Computed values

ScRuSi (P-62m), Bi substituting for Si (9-fold site), 1 in 9 by r2SCAN meta-GGA => lattice constant a 6.926 Å, lattice constant c 3.437 Å, mean distance from the doped site to its 9 nearest neighbours 2.812 Å, change in volume per atom 3.331 %